* CdZnSSe (No. 8), (010) biaxial strain, ε = -3%: PET-MAD-S 1.6+D3(BJ) (machine-learned potential) strain energy 13.11 meV per atom, mean in-plane stress σ∥ (positive = tensile) -2.834 GPa